transition-state theory on optB88-vdW//r2SCAN+rVV10 gives bis(ethylcyclopentadienyl)ruthenium adsorbed on a full inhibitor layer of trimethoxy(propyl)silane (bound by Si(nPr)(OMe)3 → SiC6H15O3* + ½ H2; 1.9 per nm²), less one molecule per cell, on bare Ru(0001) (1.57 nm² cell) (remark: not checked against measurements; with estimated vibrations) a Arrhenius activation energy of molecular desorption (250 °C) of 1.43 eV, a log10 of the rate constant of molecular desorption in s⁻¹ (150 °C) of 1.4, a log10 of the rate constant of molecular desorption in s⁻¹ (250 °C) of 4.7 and a log10 of the rate constant of molecular desorption in s⁻¹ (350 °C) of 6.9. r2SCAN+rVV10 gives B-doped wurtzite AlN with B on 4.17% of cation sites ((0001) film under -2% biaxial strain, one quasirandom Al₄₆B₂N₄₈ supercell, lowest of the unconstrained polarization-reversal paths found, 48 f.u. reversed) a volume per cation site (at the transition state) of 20.11 Å³, a c/a ratio (at the transition state) of 1.685 and a computed band gap (at the transition state) of 4.74 eV. HSE06 predicts that the N dopant at the O site of amorphous In-Ga-O with cation ratio In:Ga = 2:1 (O site originally coordinated by Ga (1.83 Å) and two In (2.11, 2.19 Å), E_F at the CBM, referenced to ½N₂ and ½O₂) (remark: a learned potential made the glass; not checked against measurements, and a related check on crystals missed; a single hole may be bound too weakly; one site in one model) has a formation energy (charge 0) of 4.63 eV. r2SCAN gives the oxygen–oxygen complex (Oᵢ–Oᵢ) in germanium (Ge) (at the experimental lattice parameters, charge state 0) (remark: such values missed their lab check; one k-point can split like atoms by about 0.3 eV) an initial-state Ge 2p binding-energy shift from the perfect crystal (one atom 1.2 Å from the defect's centre) of -0.45 eV, an initial-state Ge 2p binding-energy shift from the perfect crystal (one atom 2.0 Å from the defect's centre) of -0.13 eV, an initial-state Ge 2p binding-energy shift from the perfect crystal (mean over 2 atoms 3.1 Å from the defect's centre, the lower in value of 2 sorts there) of -0.19 eV, an initial-state Ge 2p binding-energy shift from the perfect crystal (one atom 3.1 Å from the defect's centre, the higher in value of 2 sorts there) of -0.06 eV, an initial-state Ge 2p binding-energy shift from the perfect crystal (mean over 2 atoms 3.4 Å from the defect's centre) of -0.04 eV and an initial-state Ge 2p binding-energy shift from the perfect crystal (one atom 3.7 Å from the defect's centre) of -0.27 eV. B2GP-PLYP-D3(BJ)//ωB97X-D3(BJ) gives the gas-phase dissociative ionization e⁻ + RhCp(CO)(PMe3) → Rh(CO)(PMe3)⁺ + Cp + 2 e⁻ (remark: not checked against measurements) a thermochemical threshold energy at 0 K of 10.20 eV. LAK on r2SCAN geometries gives an In atom (bonded to 5 O; to 6 O without the defect; 2.61 Å from the defect) at an O vacancy holding one H (charge +1; as H on metal; the missing O was bonded to 3 In and 1 Ga; nearest metals Ga at 1.9 Å, In at 2.2 Å, In at 2.4 Å, In at 2.6 Å and Ga at 3.6 Å) in amorphous InGaZnO4 (remark: such values missed their lab check, which had only other elements; a learned potential made the glass; the sign means little, as η is near 1) a quadrupole coupling C_Q of ¹¹⁵In of 166 MHz. transition-state theory on rev-vdW-DF2//r2SCAN+rVV10 predicts that the reaction Mo(CO)6 → Mo(CO)5* + CO at a full inhibitor layer of 2,2,6,6-tetramethyl-3,5-heptanedione (enol) (bound by Hthd + OH* → C11H19O2* + H2O; 1.8 per nm²), less one molecule per cell, on amorphous Al₂O₃ surface bearing 7.2 OH groups per nm² (A = 1.11 nm², P = 10 Pa) (remark: not checked against measurements; one patch of a glass that a learned potential made; the slab has a lower form; with estimated vibrations) has a Arrhenius activation energy of the reaction from the adsorbed state (250 °C) of 1.13 eV, a log10 of the rate constant of the reaction from the adsorbed state in s⁻¹ (250 °C) of 0.9, a log10 of the reverse rate constant in s⁻¹ (250 °C) of 6.6 and a log10 of the reaction probability per collision (250 °C) of -11.3. HSE06-D3(BJ)//r2SCAN+rVV10 gives the reaction O-SiMe2(NMe2)* + iPrOH → O-SiMe2(OiPr)* + HNMe2 (co-reactant's ligand exchange; following O-H* + SiMe2(NMe2)2 → O-SiMe2(NMe2)* + HNMe2; the grafted Si is bonded to one O of the surface) on hydroxylated α-cristobalite SiO₂(101) with 4.9 single silanols per nm² (periodic surface cell, 1.63 nm²) (remark: not checked against measurements) an adsorption energy before reaction (negative if bound) of -0.95 eV, a reaction energy (from the separated reactants to the separated products) of -0.41 eV, a reaction energy (from the separated reactants to the separated products, at the best site found) of -0.45 eV, a reaction energy (from the separated reactants to the adsorbed products, before desorption) of -0.79 eV and a desorption energy of the gaseous product of 0.38 eV. DD-r2SCAN gives the iron interstitial (Feᵢ) in beta-silicon nitride (total spin moment of 2 μB in the -2 charge state and 1 μB in the -3 charge state) (remark: the same atoms are lower as another defect; may be a broken-symmetry spin state; such values missed their lab check) a vertical photoionization energy (electron release from charge -3) of 1.49 eV and a vertical emission energy if radiative (hole capture at charge -3) of 5.47 eV. r2SCAN+rVV10 gives a top Zn atom (originally bonded to 4 Cl) carrying 1 THF on δ-phase ZnCl₂(100) (1.82 nm^2 surface supercell) a Bader charge of the Zn atom of 1.26 e, a total Bader charge of the ligands of 0.05 e, an outward displacement of the Zn atom of 0.55 Å, a length of the Zn atom's shortest bond to the surface of 2.33 Å and a number of the Zn atom's remaining bonds to the surface of 4. B2GP-PLYP-D3(BJ)//ωB97X-D3(BJ) gives the gas-phase dissociative electron attachment e⁻ + ZnH(OMe) → Zn(OMe)⁻ + H (remark: not checked against measurements) a thermochemical threshold energy at 0 K of 1.73 eV. HSE06 gives the nitrogen–gold complex (NSi–AuSi) in silicon (Si) (charge -1, spin 1/2, about Cs symmetry, nucleus: Si with 4 Si at 2.36 to 2.37 Å, 5.9 Å from the atom with the most spin, mean of 2 alike) (remark: the isotropic part lacks core polarization) an isotropic ²⁹Si hyperfine coupling a of -32.1 MHz and an axial ²⁹Si hyperfine coupling b (A∥ = a + 2b) of -4.10 MHz. scalar-relativistic Hartree-Fock gives an isolated neutral Mn–Y atom pair (lowest state identified, atoms colliding head-on, vs. initial relative kinetic energy) (remark: not checked against measurements) a distance of closest approach (at 3000 eV) of 0.4029 Å. HSE06+D3(BJ)//r2SCAN+rVV10 gives a 4-atom tantalum nucleus on the clean GaN(10-10) surface (unreacted with the surface) (remark: the same calculation in r2SCAN+rVV10 missed its lab check; rests on an intact structure that is metastable against reacting with the surface; the flat form isn't level) an energy of the heaped or upright form less the flat-lying form of 2.16 eV. r2SCAN predicts that the CsCl-type RhAl(110) / NaCl-type TaN(111) (7 atomic planes, N-terminated) / CsCl-type RhAl(110) junction (written from the bottom layer up, lattice-matched with 8:12:8 surface cells, strains up to 2.9%, close-packed rows misoriented by 7° at the lower interface and 7° at the upper) (remark: this method missed its lab check; an idealized interface; a layer is distorted or partly rebuilt) has a work of adhesion (between the TaN and the upper RhAl) of 1.14 J/m². LDA on r2SCAN+rVV10 geometries gives a free-standing (001) film of 6 cation layers cut from tetragonal (P42/nmc) Hf0.5Zr0.5O2 (indexed on a 3.6 × 3.6 × 5.2 Å cell, Hf and Zr in alternate planes, with 1 HF taken up on each face per 26 Å² cell) (remark: not checked against measurements) an energy of the crystal that it was cut from relative to the bulk monoclinic (P21/c) phase of 84.5 meV per cation. r2SCAN-D4//PBE0-D3(BJ) gives the gas-phase reaction WO2I → WOI + O (remark: not checked against measurements) a reaction enthalpy at 298 K of 701.0 kJ/mol. r2SCAN gives an O atom (bonded to 2 Hf at 2.08 to 2.18 Å and 2 W at 2.18 to 2.22 Å; 1.7 Å into the monoclinic HfO2(010) from the electrode's outer plane) in a stack of monoclinic HfO2(010) between W(110) electrodes (remark: one small model of the interface) a Bader charge of O (ground state) of -1.36 e and a gain of electrons on the atom with a core hole (in the bands within about 1 eV of the Fermi level) of -0.01. PBEsol ΔSCF on HSE06 geometries gives an O atom (bonded to 2 Si at 1.62 Å with an angle of 123°; 5.8 Å into the amorphous SiO2 from the interface) in a stack of amorphous SiO2 on amorphous InGaZnO4 (remark: atoms' shifts narrowly missed their lab check; one small model of the interface; includes this model's interface dipole) a core-level O 1s binding-energy shift (relative to the mean line inside the amorphous InGaZnO4) of 1.43 eV, an initial-state part of the O 1s shift (relative to the mean line inside the amorphous InGaZnO4) of -0.44 eV and a final-state (screening) part of the O 1s shift (relative to the mean line inside the amorphous InGaZnO4) of 1.87 eV. r2SCAN predicts that a Ga atom (bonded to 4 O; 3.12 Å from the defect) at interstitial H (charge -1; as a hydroxyl; nearest metals Ga at 2.5 Å, Ga at 2.5 Å, Ga at 2.7 Å, Ga at 3.0 Å and Ga at 3.1 Å) in amorphous In-Ga-O with In:Ga = 1:5 (remark: not checked against measurements; a learned potential made the glass; metals trap two of the electrons, and in HSE06 such forms are almost never as stable as charge +1; includes a lasting rearrangement of the glass; without the cell's charged background, about 0.2 eV higher per unit of positive charge; with the core hole its sign may differ) has an initial-state Ga 1s binding-energy shift (relative to its element's mean in the defect-free film) of 0.31 eV and an initial-state Ga 1s binding-energy shift (relative to the same atom without the defect) of 0.04 eV. LAK on r2SCAN geometries predicts that an O atom (bonded to 1 In and 3 Ga; 2.67 Å from the defect) at interstitial H (charge +1; as a hydroxyl; nearest metals Ga at 2.4 Å, Ga at 2.5 Å, In at 2.5 Å, In at 2.6 Å and Ga at 3.1 Å) in amorphous In-Ga-O with In:Ga = 1:1 (remark: such values missed their lab check; a learned potential made the glass) has a quadrupole coupling C_Q of ¹⁷O of 2.21 MHz. RPBE gives the hydrogen interstitial (Hᵢ) in 2H-molybdenum disulfide (2H, expt. lattice constants, q = 0, Cs defect symmetry) a bond length H-S (at the defect) of 1.416 Å. ωB97M-V//ωB97X-D3(BJ) gives the gas-phase unimolecular decomposition of the MoF(OH) cation to the MoF cation and neutral OH (remark: not checked against measurements) a dissociation energy at 0 K of 4.17 eV. HSE06 gives an O vacancy near the interface of amorphous HfO2 on amorphous In3GaZn2O8 (5.5 Å into the amorphous In3GaZn2O8 from interface 2, at a site bonded to 1 Ga + 1 In + 1 Zn) (remark: one site in one model; one charge is only metastable; the glass itself may hold the carrier; a nearby site is lower; a lower state of another sort isn't counted; not converged with the cell's size; a lower structure may be missing; this method missed its lab check) a vertical level above valence band of amorphous In3GaZn2O8 (charge +1 to +2) of 1.49 eV, a relaxation energy after the vertical transition (charge +1 to +2) of 1.31 eV and a mass-weighted displacement ΔQ between the charge states (+2/+1) of 8.5 amu^½ Å. r2SCAN gives V substituting for Cu at an intrinsic stacking fault (ISF) on (111) in copper (Cu) [Fm-3m] a Bader charge of V (on the site nearest the fault plane) of 1.01 e, a distance from V to its nearest atom (on the site nearest the fault plane) of 2.559 Å, a Bader charge of V (far from the fault) of 1.02 e, a distance from V to its nearest atom (far from the fault) of 2.557 Å and a relaxation volume (far from the fault) of 3.9 Å³. PBE0-D3(BJ)//ωB97X-D3(BJ) predicts that the gas-phase dissociative electron attachment e⁻ + AlCl2(OEt) → AlCl2 + OEt⁻ (remark: not checked against measurements) has a thermochemical threshold energy at 0 K of 3.06 eV. rev-vdW-DF2 gives the surface reaction CNH_ads → CN_ads + H_ads on Al₃Sc(111), Al/Sc termination a N-H distance in the transition state (breaking bond) of 1.27 Å, a magnitude of the transition state's imaginary frequency (rigid slab) of 927 cm-1, a net Bader charge on the adsorbate in the transition state of -1.23 e and a zero-point correction to the forward barrier of -0.18 eV. ωB97M-V/C-PCM//B3LYP-D4 gives the Si–H oxidation reaction between SiH₂F-H and H₂O₂ in water (reactants plus 3 explicit H2O, etchant conc. 1 M, multistep oxidative route) (remark: this method missed its lab check; the change with temperature is unreliable) a log10 of the Eyring rate per bond in s⁻¹ (80 °C, 1 mol/L of etchant) of -3.4. scalar-relativistic r2SCAN predicts that an isolated pair of neutral Li and Cs atoms (lowest electronic state found) has a highest occupied orbital energy (0.1 Å apart) of -2.93 eV, a highest occupied orbital energy (0.125 Å apart) of -1.89 eV, a highest occupied orbital energy (0.15 Å apart) of -2.09 eV, a highest occupied orbital energy (0.2 Å apart) of -2.52 eV, a highest occupied orbital energy (0.25 Å apart) of -2.49 eV and a highest occupied orbital energy (0.3 Å apart) of -2.54 eV. B2GP-PLYP-D3(BJ)//ωB97X-D3(BJ) gives the gas-phase dissociative electron attachment e⁻ + GaCl3(OMe2) → GaCl2(OMe2) + Cl⁻ (remark: not checked against measurements) a thermochemical threshold energy at 0 K of 0.93 eV. PBE0-D3(BJ)/SMD//B3LYP-D4 with 12 explicit outer waters predicts that the dissociation of [Cu(C₃H₄N₂)(H₂O)₃]⁺ into [Cu(C₃H₄N₂)(OH)], 2 H₂O and H⁺ in aqueous solution (ligand, in any protonation state: pyrazole) (remark: the same calculation in ωB97M-V/SMD missed its lab check; the method's mean absolute error on like measurements is 2.2 log units) has a pKa at 25 °C of 8.5. PBEsol ΔSCF on r2SCAN geometries gives a bismuth dopant on a gallium site (BiGa) in beta-gallium oxide (charge +2, on the Ga site with 6 O at 1.94 to 2.07 Å, atom: O with 2 Ga at 1.89 to 2.01 Å and 1 Bi at 2.07 Å, 2.1 Å from the defect) (remark: such values missed their lab check) a core-level O 1s binding-energy shift (relative to the same site in the perfect crystal) of 1.22 eV and a core-level O 1s binding-energy shift (relative to the mean over O's sites in the perfect crystal) of 1.00 eV.